DFT results

* bare cubic TaN(100), distorted, reaction Hf(OiPr)4 → C12H27HfO4* + H* (by C-H scission, with the H going to the surface's N; Hf(OiPr)4 = tetraisopropoxohafnium), 1.54 nm² cell: r2SCAN+rVV10 (remark: a structure isn't fully relaxed; the ideal slab's distortion is peculiar to this cell) newly formed H-N bond length in the product 1.03 Å